[r2SCAN] anatase TiO₂ (space group I4₁/amd), diffusion of interstitial chromium, path: the lowest for long-range travel, charge +3 (remark: a rival form or path lies close; not checked against measurements): activation volume for migration (positive when the barrier increases with pressure) = -0.7 Å^3
[HSE06] θ-Al₂O₃, diffusion of interstitial chromium, path: the lowest for long-range travel along one line, charge 0 (remark: a rival form or path lies close; not checked against measurements): activation volume for migration (positive when the barrier increases with pressure) = -0.3 Å^3